Relaxed structures from a DFT study of the reaction NH3(g) + C2H5* → NH2* + C2H6(g) (exchange with a surface group; the molecule's H atom bonds to the surface group's C atom, and the rest of the molecule stays on the surface) at a surface Ga atom on otherwise clean GaN(11-20)

They can include metastable forms and reference structures, such as a clean host or a free molecule. Learned potentials proposed many of the starting structures, and made any amorphous part.

A slab (C2Ga40H25N41), relaxed in r2SCAN+rVV10 with the first 32 atoms held:
108
Lattice="11.0051 0 0 0 10.3482 0 0 0 25" pbc="T T F"
H 3.844 2.071 6
H 9.347 2.071 6
H 1.658 4.658 6
H 7.161 4.658 6
H 3.844 7.245 6
H 9.347 7.245 6
H 1.658 9.832 6
H 7.161 9.832 6
H 1.394 2.281 6.458
H 6.897 2.281 6.458
H 4.109 4.868 6.458
H 9.611 4.868 6.458
H 1.394 7.455 6.458
H 6.897 7.455 6.458
H 4.109 10.042 6.458
H 9.611 10.042 6.458
Ga 0.917 0 7.284
Ga 6.42 0 7.284
N 0.917 1.949 7.284
N 6.42 1.949 7.284
Ga 4.585 2.587 7.284
Ga 10.088 2.587 7.284
N 4.585 4.536 7.284
N 10.088 4.536 7.284
Ga 0.917 5.174 7.284
Ga 6.42 5.174 7.284
N 0.917 7.123 7.284
N 6.42 7.123 7.284
Ga 4.585 7.761 7.284
Ga 10.088 7.761 7.284
N 4.585 9.71 7.284
N 10.088 9.71 7.284
Ga 3.648 0.033 8.867
Ga 9.144 0.027 8.866
N 3.69 1.977 8.895
N 9.187 1.972 8.889
Ga 1.86 2.614 8.868
Ga 7.354 2.622 8.873
N 1.82 4.56 8.892
N 7.309 4.565 8.902
Ga 3.655 5.198 8.874
Ga 9.14 5.198 8.869
N 3.685 7.144 8.89
N 9.188 7.145 8.888
Ga 1.855 7.787 8.869
Ga 7.356 7.784 8.87
N 1.817 9.733 8.889
N 7.318 9.731 8.886
Ga 0.894 0.029 10.445
N 6.435 7.153 10.449
Ga 6.411 0.033 10.452
N 0.927 1.981 10.457
N 6.445 1.98 10.458
Ga 4.609 2.61 10.475
Ga 10.09 2.617 10.458
N 4.579 4.563 10.467
N 10.068 4.566 10.456
Ga 0.899 5.203 10.453
Ga 6.42 5.203 10.51
N 0.928 7.154 10.455
Ga 4.605 7.79 10.45
Ga 10.09 7.786 10.458
N 4.57 9.741 10.453
N 10.065 9.739 10.455
Ga 3.65 0.035 12.074
Ga 9.136 0.021 12.09
N 3.675 1.983 12.063
N 9.173 1.965 12.075
Ga 1.861 2.612 12.073
Ga 7.336 2.627 12.119
N 1.851 4.561 12.067
N 7.308 4.564 12.105
Ga 3.679 5.211 12.057
Ga 9.127 5.18 12.096
N 3.66 7.147 12.06
N 9.165 7.132 12.068
Ga 1.848 7.787 12.088
Ga 7.33 7.755 12.109
N 1.83 9.733 12.056
N 7.33 9.712 12.053
Ga 0.716 0.137 13.409
Ga 6.244 0.132 13.417
Ga 10.275 2.729 13.435
Ga 0.726 5.336 13.407
Ga 4.786 7.908 13.415
Ga 10.253 7.904 13.434
N 6.406 1.937 13.621
Ga 4.672 2.625 13.614
N 4.6 4.545 13.629
N 10.089 4.537 13.634
N 0.929 7.142 13.648
N 6.415 7.133 13.64
N 10.062 9.718 13.645
N 0.955 1.951 13.667
N 4.545 9.727 13.657
Ga 6.514 5.242 13.811
H 4.108 4.869 14.462
H 2.568 1.94 14.885
H 3.788 0.794 14.963
N 3.573 1.798 15.095
H 7.638 3.6 15.415
C 7.235 4.608 15.534
H 8.071 5.262 15.797
H 3.782 2.07 16.048
H 5.355 3.936 16.414
C 6.174 4.632 16.633
H 5.728 5.625 16.747
H 6.573 4.345 17.611

A slab (C2Ga40H25N41), relaxed in r2SCAN+rVV10 with the first 32 atoms held:
108
Lattice="11.0051 0 0 0 10.3482 0 0 0 25" pbc="T T F"
H 3.844 2.071 6
H 9.347 2.071 6
H 1.658 4.658 6
H 7.161 4.658 6
H 3.844 7.245 6
H 9.347 7.245 6
H 1.658 9.832 6
H 7.161 9.832 6
H 1.394 2.281 6.458
H 6.897 2.281 6.458
H 4.109 4.868 6.458
H 9.611 4.868 6.458
H 1.394 7.455 6.458
H 6.897 7.455 6.458
H 4.109 10.042 6.458
H 9.611 10.042 6.458
Ga 0.917 0 7.284
Ga 6.42 0 7.284
N 0.917 1.949 7.284
N 6.42 1.949 7.284
Ga 4.585 2.587 7.284
Ga 10.088 2.587 7.284
N 4.585 4.536 7.284
N 10.088 4.536 7.284
Ga 0.917 5.174 7.284
Ga 6.42 5.174 7.284
N 0.917 7.123 7.284
N 6.42 7.123 7.284
Ga 4.585 7.761 7.284
Ga 10.088 7.761 7.284
N 4.585 9.71 7.284
N 10.088 9.71 7.284
Ga 3.644 0.027 8.864
Ga 9.149 0.032 8.869
N 3.683 1.973 8.888
N 9.193 1.976 8.894
Ga 1.85 2.616 8.872
Ga 7.363 2.621 8.87
N 1.819 4.561 8.892
N 7.307 4.564 8.906
Ga 3.651 5.201 8.871
Ga 9.142 5.196 8.872
N 3.685 7.145 8.89
N 9.189 7.144 8.888
Ga 1.853 7.787 8.87
Ga 7.359 7.783 8.868
N 1.816 9.733 8.889
N 7.32 9.731 8.885
Ga 0.898 0.034 10.45
Ga 6.41 0.027 10.447
Ga 4.601 2.613 10.444
N 6.435 7.154 10.448
Ga 4.604 7.792 10.449
N 0.937 1.982 10.458
N 6.435 1.978 10.458
Ga 10.098 2.615 10.484
N 4.577 4.562 10.47
N 10.065 4.567 10.458
Ga 0.895 5.202 10.454
Ga 6.421 5.206 10.514
N 0.929 7.153 10.454
Ga 10.093 7.783 10.458
N 4.566 9.744 10.451
N 10.071 9.736 10.455
Ga 3.654 5.22 12.046
N 7.343 9.716 12.049
Ga 3.636 0.02 12.083
Ga 9.155 0.032 12.083
N 3.665 1.976 12.061
N 9.181 1.97 12.071
Ga 1.822 2.617 12.112
Ga 7.376 2.623 12.078
N 1.845 4.564 12.064
N 7.304 4.559 12.119
Ga 9.144 5.173 12.112
N 3.659 7.147 12.057
N 9.169 7.135 12.068
Ga 1.841 7.787 12.093
Ga 7.34 7.757 12.101
N 1.822 9.732 12.059
Ga 6.228 0.102 13.398
Ga 0.741 0.166 13.433
Ga 4.781 2.667 13.417
Ga 0.706 5.322 13.408
Ga 4.785 7.904 13.41
Ga 10.261 7.906 13.438
N 6.448 1.921 13.649
N 0.922 1.972 13.65
Ga 10.173 2.686 13.624
N 4.597 4.537 13.621
N 0.931 7.134 13.646
N 6.421 7.138 13.633
N 4.549 9.719 13.636
N 10.074 4.547 13.651
N 10.068 9.725 13.664
Ga 6.523 5.258 13.822
H 4.094 4.791 14.471
H 8.084 1.981 14.889
H 9.295 0.839 15.05
N 9.083 1.844 15.111
H 8.233 4.594 15.57
C 7.143 4.668 15.602
H 6.747 3.669 15.811
H 9.271 2.193 16.042
H 7.109 6.656 16.482
C 6.704 5.662 16.679
H 5.614 5.772 16.715
H 7.024 5.36 17.681

A slab (C2Ga40H25N41), relaxed in r2SCAN+rVV10 with the first 32 atoms held:
108
Lattice="11.0051 0 0 0 10.3482 0 0 0 25" pbc="T T F"
H 3.844 2.071 6
H 9.347 2.071 6
H 1.658 4.658 6
H 7.161 4.658 6
H 3.844 7.245 6
H 9.347 7.245 6
H 1.658 9.832 6
H 7.161 9.832 6
H 1.394 2.281 6.458
H 6.897 2.281 6.458
H 4.109 4.868 6.458
H 9.611 4.868 6.458
H 1.394 7.455 6.458
H 6.897 7.455 6.458
H 4.109 10.042 6.458
H 9.611 10.042 6.458
Ga 0.917 0 7.284
Ga 6.42 0 7.284
N 0.917 1.949 7.284
N 6.42 1.949 7.284
Ga 4.585 2.587 7.284
Ga 10.088 2.587 7.284
N 4.585 4.536 7.284
N 10.088 4.536 7.284
Ga 0.917 5.174 7.284
Ga 6.42 5.174 7.284
N 0.917 7.123 7.284
N 6.42 7.123 7.284
Ga 4.585 7.761 7.284
Ga 10.088 7.761 7.284
N 4.585 9.71 7.284
N 10.088 9.71 7.284
Ga 3.644 0.027 8.864
Ga 9.149 0.032 8.868
N 3.684 1.973 8.888
N 9.193 1.976 8.895
Ga 1.851 2.616 8.871
Ga 7.364 2.621 8.87
N 1.819 4.561 8.892
N 7.307 4.565 8.906
Ga 3.651 5.201 8.871
Ga 9.142 5.196 8.873
N 3.684 7.145 8.889
N 9.188 7.143 8.887
Ga 1.852 7.787 8.87
Ga 7.359 7.783 8.868
N 1.816 9.733 8.888
N 7.32 9.731 8.885
Ga 0.898 0.034 10.449
Ga 6.41 0.028 10.447
Ga 4.602 2.614 10.444
N 6.434 7.154 10.447
Ga 4.604 7.792 10.448
N 0.937 1.982 10.458
N 6.436 1.979 10.458
Ga 10.099 2.616 10.485
N 4.577 4.563 10.469
N 10.065 4.567 10.459
Ga 0.895 5.201 10.455
Ga 6.421 5.206 10.516
N 0.928 7.152 10.453
Ga 10.092 7.782 10.459
N 4.567 9.744 10.451
N 10.071 9.735 10.454
Ga 3.655 5.22 12.047
N 7.343 9.717 12.049
Ga 3.636 0.021 12.081
Ga 9.155 0.031 12.079
N 3.667 1.977 12.06
N 9.183 1.969 12.071
Ga 1.823 2.617 12.112
Ga 7.377 2.625 12.08
N 1.846 4.563 12.066
N 7.302 4.561 12.123
Ga 9.141 5.171 12.114
N 3.657 7.147 12.055
N 9.167 7.134 12.068
Ga 1.839 7.785 12.092
Ga 7.337 7.758 12.1
N 1.822 9.73 12.057
Ga 6.227 0.104 13.398
Ga 0.744 0.164 13.431
Ga 4.783 2.667 13.418
Ga 0.703 5.319 13.411
Ga 4.781 7.908 13.406
Ga 10.259 7.903 13.438
N 6.451 1.923 13.65
N 0.925 1.969 13.65
Ga 10.174 2.68 13.627
N 4.601 4.538 13.623
N 0.929 7.131 13.645
N 6.415 7.142 13.631
N 4.547 9.723 13.636
N 10.072 4.542 13.654
N 10.07 9.722 13.661
Ga 6.52 5.262 13.829
H 4.091 4.782 14.471
H 8.101 1.931 14.905
H 9.317 0.783 14.985
N 9.103 1.785 15.101
H 8.095 4.116 15.479
C 7.193 4.714 15.606
H 9.312 2.085 16.046
H 5.855 3.061 16.098
H 7.529 5.65 16.065
C 6.18 4.02 16.514
H 5.285 4.632 16.668
H 6.586 3.813 17.51

A slab (Ga40H19N41), relaxed in r2SCAN+rVV10 with the first 32 atoms held:
100
Lattice="11.0051 0 0 0 10.3482 0 0 0 25" pbc="T T F"
H 3.844 2.071 6
H 9.347 2.071 6
H 1.658 4.658 6
H 7.161 4.658 6
H 3.844 7.245 6
H 9.347 7.245 6
H 1.658 9.832 6
H 7.161 9.832 6
H 1.394 2.281 6.458
H 6.897 2.281 6.458
H 4.109 4.868 6.458
H 9.611 4.868 6.458
H 1.394 7.455 6.458
H 6.897 7.455 6.458
H 4.109 10.042 6.458
H 9.611 10.042 6.458
Ga 0.917 0 7.284
Ga 6.42 0 7.284
N 0.917 1.949 7.284
N 6.42 1.949 7.284
Ga 4.585 2.587 7.284
Ga 10.088 2.587 7.284
N 4.585 4.536 7.284
N 10.088 4.536 7.284
Ga 0.917 5.174 7.284
Ga 6.42 5.174 7.284
N 0.917 7.123 7.284
N 6.42 7.123 7.284
Ga 4.585 7.761 7.284
Ga 10.088 7.761 7.284
N 4.585 9.71 7.284
N 10.088 9.71 7.284
Ga 3.643 0.028 8.866
Ga 9.155 0.034 8.877
N 3.68 1.975 8.883
N 9.194 1.977 8.894
Ga 1.843 2.612 8.872
Ga 7.368 2.606 8.871
N 1.816 4.561 8.892
N 7.316 4.557 8.888
Ga 3.641 5.202 8.861
Ga 9.151 5.197 8.871
N 3.688 7.145 8.894
N 9.19 7.144 8.891
Ga 1.851 7.79 8.873
Ga 7.365 7.792 8.869
N 1.816 9.733 8.891
N 7.319 9.735 8.894
N 0.919 1.974 10.44
Ga 4.601 2.606 10.438
Ga 6.417 5.212 10.445
Ga 4.608 7.803 10.449
Ga 0.896 0.026 10.463
Ga 6.418 0.031 10.468
N 6.434 1.98 10.458
Ga 10.084 2.602 10.511
N 4.577 4.565 10.466
N 10.06 4.56 10.453
Ga 0.882 5.202 10.452
N 0.933 7.152 10.457
N 6.443 7.16 10.467
Ga 10.094 7.79 10.467
N 4.574 9.747 10.454
N 10.065 9.736 10.462
N 3.618 1.978 12.023
Ga 3.599 5.227 12.003
Ga 3.641 0.023 12.083
Ga 9.174 0.049 12.127
N 9.185 1.977 12.093
Ga 1.769 2.605 12.098
Ga 7.383 2.585 12.106
N 7.317 4.539 12.06
N 1.825 4.554 12.059
Ga 9.176 5.157 12.118
N 3.675 7.149 12.068
N 9.172 7.12 12.075
Ga 1.839 7.786 12.106
Ga 7.377 7.793 12.107
N 1.836 9.726 12.067
N 7.344 9.732 12.089
Ga 4.702 2.632 13.391
Ga 0.681 5.28 13.433
Ga 6.32 5.34 13.418
Ga 4.767 7.946 13.425
Ga 10.296 7.879 13.444
Ga 0.752 0.181 13.46
Ga 6.276 0.165 13.468
N 0.915 1.985 13.639
N 6.378 1.99 13.631
N 4.581 4.531 13.621
N 0.957 7.089 13.65
N 4.587 9.749 13.639
N 10.117 9.681 13.628
N 10.045 4.524 13.663
N 6.417 7.135 13.666
Ga 10.1 2.627 13.826
H 4.1 4.845 14.462
N 9.137 1.866 15.23
H 9.563 1.025 15.599
H 8.948 2.494 16.002

A slab (Ga40H19N41), relaxed in r2SCAN+rVV10 with the first 32 atoms held:
100
Lattice="11.0051 0 0 0 10.3482 0 0 0 25" pbc="T T F"
H 3.844 2.071 6
H 9.347 2.071 6
H 1.658 4.658 6
H 7.161 4.658 6
H 3.844 7.245 6
H 9.347 7.245 6
H 1.658 9.832 6
H 7.161 9.832 6
H 1.394 2.281 6.458
H 6.897 2.281 6.458
H 4.109 4.868 6.458
H 9.611 4.868 6.458
H 1.394 7.455 6.458
H 6.897 7.455 6.458
H 4.109 10.042 6.458
H 9.611 10.042 6.458
Ga 0.917 0 7.284
Ga 6.42 0 7.284
N 0.917 1.949 7.284
N 6.42 1.949 7.284
Ga 4.585 2.587 7.284
Ga 10.088 2.587 7.284
N 4.585 4.536 7.284
N 10.088 4.536 7.284
Ga 0.917 5.174 7.284
Ga 6.42 5.174 7.284
N 0.917 7.123 7.284
N 6.42 7.123 7.284
Ga 4.585 7.761 7.284
Ga 10.088 7.761 7.284
N 4.585 9.71 7.284
N 10.088 9.71 7.284
Ga 3.647 0.036 8.87
Ga 9.148 0.028 8.869
N 3.691 1.98 8.898
N 9.186 1.973 8.887
Ga 1.859 2.61 8.874
Ga 7.353 2.61 8.872
N 1.815 4.559 8.894
N 7.319 4.559 8.886
Ga 3.646 5.196 8.868
Ga 9.149 5.201 8.866
N 3.688 7.143 8.892
N 9.189 7.146 8.891
Ga 1.857 7.789 8.871
Ga 7.359 7.792 8.869
N 1.817 9.734 8.891
N 7.318 9.734 8.891
N 6.431 1.977 10.45
Ga 6.406 5.209 10.44
Ga 0.905 0.03 10.46
Ga 6.402 0.031 10.46
N 0.927 1.98 10.457
Ga 4.592 2.599 10.505
Ga 10.092 2.61 10.46
N 4.574 4.562 10.462
N 10.068 4.564 10.452
Ga 0.899 5.201 10.458
N 0.937 7.152 10.46
N 6.436 7.157 10.459
Ga 4.598 7.801 10.455
Ga 10.103 7.792 10.457
N 4.563 9.745 10.457
N 10.071 9.741 10.456
N 7.328 4.545 12.045
Ga 3.635 5.195 12.038
Ga 3.651 0.049 12.105
Ga 9.149 0.027 12.096
N 3.676 1.988 12.092
N 9.147 1.97 12.06
Ga 1.858 2.594 12.101
Ga 7.306 2.593 12.113
N 1.829 4.55 12.078
Ga 9.151 5.191 12.083
N 3.671 7.134 12.068
N 9.172 7.137 12.065
Ga 1.853 7.786 12.103
Ga 7.362 7.795 12.096
N 1.834 9.729 12.073
N 7.334 9.732 12.067
Ga 0.729 0.144 13.441
Ga 10.239 2.729 13.433
Ga 0.714 5.316 13.439
Ga 6.308 5.328 13.409
Ga 4.783 7.918 13.421
Ga 10.266 7.905 13.443
Ga 6.254 0.172 13.454
N 0.901 1.957 13.64
N 6.399 1.98 13.642
N 4.615 4.534 13.598
N 10.052 4.542 13.641
N 0.93 7.123 13.649
N 4.591 9.713 13.628
N 10.068 9.713 13.645
N 6.445 7.129 13.656
Ga 4.591 2.545 13.788
H 4.152 4.834 14.457
H 2.632 2.155 15.164
N 3.605 2.382 15.351
H 3.96 1.679 15.988

A slab (Ga40H19N41), relaxed in r2SCAN+rVV10 with the first 32 atoms held:
100
Lattice="11.0051 0 0 0 10.3482 0 0 0 25" pbc="T T F"
H 3.844 2.071 6
H 9.347 2.071 6
H 1.658 4.658 6
H 7.161 4.658 6
H 3.844 7.245 6
H 9.347 7.245 6
H 1.658 9.832 6
H 7.161 9.832 6
H 1.394 2.281 6.458
H 6.897 2.281 6.458
H 4.109 4.868 6.458
H 9.611 4.868 6.458
H 1.394 7.455 6.458
H 6.897 7.455 6.458
H 4.109 10.042 6.458
H 9.611 10.042 6.458
Ga 0.917 0 7.284
Ga 6.42 0 7.284
N 0.917 1.949 7.284
N 6.42 1.949 7.284
Ga 4.585 2.587 7.284
Ga 10.088 2.587 7.284
N 4.585 4.536 7.284
N 10.088 4.536 7.284
Ga 0.917 5.174 7.284
Ga 6.42 5.174 7.284
N 0.917 7.123 7.284
N 6.42 7.123 7.284
Ga 4.585 7.761 7.284
Ga 10.088 7.761 7.284
N 4.585 9.71 7.284
N 10.088 9.71 7.284
Ga 3.646 0.026 8.867
Ga 9.148 0.026 8.869
N 3.686 1.973 8.89
N 9.189 1.972 8.891
Ga 1.855 2.616 8.869
Ga 7.359 2.621 8.871
N 1.818 4.561 8.892
N 7.308 4.564 8.901
Ga 3.651 5.201 8.871
Ga 9.14 5.199 8.87
N 3.686 7.146 8.891
N 9.189 7.145 8.889
Ga 1.854 7.788 8.87
Ga 7.358 7.784 8.87
N 1.816 9.734 8.89
N 7.319 9.732 8.887
Ga 4.609 2.611 10.448
Ga 0.901 0.029 10.455
Ga 6.414 0.026 10.457
N 0.935 1.981 10.456
N 6.442 1.978 10.459
Ga 10.099 2.616 10.459
N 4.574 4.561 10.468
N 10.065 4.565 10.457
Ga 0.894 5.205 10.454
Ga 6.418 5.206 10.507
N 0.931 7.155 10.456
N 6.435 7.154 10.45
Ga 4.605 7.793 10.453
Ga 10.094 7.787 10.461
N 4.57 9.744 10.451
N 10.071 9.739 10.455
Ga 3.653 5.223 12.047
Ga 3.652 0.015 12.091
Ga 9.154 0.016 12.098
N 3.671 1.972 12.062
N 9.177 1.962 12.072
Ga 1.849 2.614 12.093
Ga 7.365 2.627 12.099
N 1.841 4.561 12.063
N 7.304 4.559 12.101
Ga 9.128 5.183 12.102
N 3.664 7.149 12.063
N 9.17 7.134 12.069
Ga 1.847 7.79 12.096
Ga 7.339 7.758 12.109
N 1.832 9.734 12.064
N 7.343 9.715 12.058
Ga 0.739 0.149 13.443
Ga 6.248 0.112 13.43
Ga 4.779 2.666 13.433
Ga 10.273 2.733 13.444
Ga 0.724 5.33 13.419
Ga 4.793 7.902 13.425
Ga 10.261 7.906 13.442
N 6.441 1.928 13.639
N 0.942 1.961 13.65
N 4.591 4.536 13.605
N 10.08 4.541 13.638
N 0.932 7.135 13.647
N 6.43 7.13 13.644
N 4.566 9.715 13.637
N 10.078 9.718 13.646
Ga 6.497 5.259 13.799
H 4.146 4.795 14.485
H 7.214 3.557 15.371
N 6.98 4.542 15.434
H 7.759 5.016 15.873

A slab (Ga40H19N41), relaxed in r2SCAN+rVV10 with the first 32 atoms held:
100
Lattice="11.0051 0 0 0 10.3482 0 0 0 25" pbc="T T F"
H 3.844 2.071 6
H 9.347 2.071 6
H 1.658 4.658 6
H 7.161 4.658 6
H 3.844 7.245 6
H 9.347 7.245 6
H 1.658 9.832 6
H 7.161 9.832 6
H 1.394 2.281 6.458
H 6.897 2.281 6.458
H 4.109 4.868 6.458
H 9.611 4.868 6.458
H 1.394 7.455 6.458
H 6.897 7.455 6.458
H 4.109 10.042 6.458
H 9.611 10.042 6.458
Ga 0.917 0 7.284
Ga 6.42 0 7.284
N 0.917 1.949 7.284
N 6.42 1.949 7.284
Ga 4.585 2.587 7.284
Ga 10.088 2.587 7.284
N 4.585 4.536 7.284
N 10.088 4.536 7.284
Ga 0.917 5.174 7.284
Ga 6.42 5.174 7.284
N 0.917 7.123 7.284
N 6.42 7.123 7.284
Ga 4.585 7.761 7.284
Ga 10.088 7.761 7.284
N 4.585 9.71 7.284
N 10.088 9.71 7.284
Ga 3.647 0.021 8.872
Ga 9.15 0.025 8.87
N 3.685 1.971 8.89
N 9.189 1.972 8.89
Ga 1.856 2.613 8.87
Ga 7.359 2.612 8.869
N 1.816 4.56 8.895
N 7.318 4.557 8.889
Ga 3.647 5.21 8.867
Ga 9.148 5.204 8.867
N 9.185 7.147 8.888
N 3.693 7.151 8.898
Ga 1.86 7.785 8.873
Ga 7.353 7.79 8.872
N 1.815 9.733 8.89
N 7.319 9.735 8.888
Ga 6.407 5.214 10.447
Ga 0.907 0.025 10.46
Ga 6.404 0.024 10.456
N 0.934 1.98 10.457
N 6.437 1.978 10.456
Ga 4.599 2.605 10.454
Ga 10.1 2.614 10.457
N 4.572 4.558 10.465
N 10.065 4.565 10.456
Ga 0.896 5.207 10.458
N 0.926 7.153 10.456
N 6.433 7.155 10.453
Ga 4.594 7.794 10.502
Ga 10.092 7.79 10.459
N 4.568 9.745 10.455
N 10.072 9.742 10.455
Ga 3.629 5.244 12.032
Ga 9.153 0.021 12.095
N 3.665 1.962 12.068
N 9.172 1.968 12.067
Ga 1.846 2.603 12.098
Ga 7.352 2.593 12.098
N 7.32 4.54 12.061
N 1.834 4.553 12.079
Ga 9.146 5.201 12.092
N 9.15 7.144 12.061
N 3.675 7.156 12.077
Ga 1.86 7.779 12.098
Ga 7.315 7.795 12.113
N 1.833 9.728 12.068
N 7.34 9.735 12.057
Ga 3.669 10.33 12.12
Ga 0.74 0.142 13.443
Ga 6.223 0.099 13.437
Ga 10.267 2.731 13.442
Ga 0.719 5.327 13.439
Ga 6.313 5.381 13.425
Ga 10.244 7.913 13.43
Ga 4.761 2.635 13.451
N 4.61 4.514 13.621
N 10.061 4.541 13.642
N 0.905 7.137 13.641
N 6.404 7.168 13.643
N 10.071 9.725 13.648
N 6.442 1.932 13.652
N 0.932 1.957 13.652
N 4.565 9.709 13.666
Ga 4.591 7.812 13.773
H 4.146 5.02 14.409
N 3.69 6.805 15.112
H 2.704 7.058 15.138
H 4.06 6.976 16.042
